Calculated properties

* Br2 Ge1 La2 (P-3m1, #164), on the lattice of La2SiBr2: HSE12s calculated min. direct gap 0.676 eV
* MnRh2Cu6 (C2/m): HSE06 DOS within ~0.2 eV of E$_F$ 0.306 states/eV per atom, spin polarization near E$_F$ 3.06 %, maximum spin magnetic moment on a single atom 4.118 μB
* V6IrCo (I4/mmm): MACE-MPA-0 (machine-learned potential) E$_{form}$ -0.25 eV/atom
* Pt3 Se8 Ta1 (C2/m, #12), at 2 GPa: rVV10 average volume per atom 21.8 Å³ per atom
* Mo1 Si2 Ti3 (Fmm2, #42): r²SCAN DOS within ~0.2 eV of E$_F$ 0.729 states/eV per atom
* C1 Fe1 Si1 (C2/m, #12): GGA-PBEsol (remark: not the ground state) calculated density 5.633 g cm⁻³, avg. NN distance r$_{NN}$ 1.883 Å, lattice parameter a 7.156 Å, lattice constant b 2.970 Å, c-axis length 5.554 Å, conventional-cell β 106.6 °
* N1 Pb1 Sc1 Ti1 (P6$_3$mc, #186): r²SCAN average volume per atom 16.2 Å³ per atom
* Al1 Mo5 Ti1 (Fmm2, #42), at 1.5 GPa: GGA-PBEsol average volume per atom 15.2 Å³ per atom
* Cr1 Mo3 (Fm-3m, #225), at 5 GPa: SevenNet-0 (machine-learned potential) longitudinal sound velocity v$_l$ (polycrystalline) 5.470 km s⁻¹, aggregate shear-wave velocity V$_S$ 1.400 km s⁻¹, Debye characteristic temperature from elastic data 193.9 K
* Hg1 Pb1 Y1 (P6$_3$mc, #186): GGA-PBEsol K$_0$ 60 GPa
* Bi1 Ca2 In1 S5 (Cmc2$_1$, #36), at 6 GPa: HSE06 calculated min. direct gap 2.739 eV
* Au2 Ni1 Sn4 (R-3m, #166): HSE06 DOS within ~0.2 eV of E$_F$ 0.358 states/eV per atom
* In4C2SSe (I-4): PET-OMat-S+D3(BJ) (machine-learned potential) (remark: without LO-TO splitting) highest Γ-point phonon frequency 605 cm-1
* Cr2 Hf4 Ir1 Rh1 (P4/mmm, #123): SevenNet-l3i5 (machine-learned potential) VRH shear modulus G 24.34 GPa, modulus of elasticity (Hill average) 69.54 GPa, stiffness matrix element C11 201.5 GPa, stiffness matrix element C12 150.7 GPa, stiffness matrix element C13 136.1 GPa, stiffness matrix element C33 209.3 GPa
* Co5RuAl6 (Cmmm): PET-OMat-S (machine-learned potential) lowest optical-branch frequency at the BZ center (negative for an imaginary mode) 151.2 cm-1
* Al4 As1 Ga3 P6 (R3m, #160), +2.4% biaxial strain in the (0001) plane: r²SCAN E$_{strained}$ − E$_{unstrained}$ 14.12 meV/atom, half-trace of the in-plane stress tensor (compression negative) 4.454 GPa
* As1 La1 Pt2 Sb1 (P4/nmm, #129): HSE06 average volume per atom 21.1 Å³ per atom
* Au2 Cd1 Ga2 La1 (P-3m1, #164), -1.5% uniaxial strain along [0001]: GGA-PBEsol average volume per atom 20.4 Å³ per atom
* Cu4 Pd3 Rh1 (I4/mmm, #139): r²SCAN (remark: without LO-TO splitting) highest Γ-point phonon frequency 227 cm-1
* ordered Cs$_2$Cd$_{0.5}$Zn$_{0.5}$Pb (C2/m, #12): revTPSS calculated min. direct gap 0.354 eV
* Cr1 Ga1 Ni2 (P4/mmm, #123): GGA-PBEsol (remark: without LO-TO splitting) highest Γ-point phonon frequency 287 cm-1
* PdGa2F8 (C2/m): r2SCAN+rVV10 E$_{form}$ -2.26 eV/atom
* O1-NiO$_2$, +1.6% uniaxial strain along [1-100], other dimensions held: LDA (remark: doubtful: it relaxed to a cell whose proportions differ from the given one's by over 8%) calculated min. direct gap 0.941 eV
* Cr2 Nb1 O8 Ti1 (C222, #21): SOGGA total magnetic moment per atom 0.42 Bohr magnetons per atom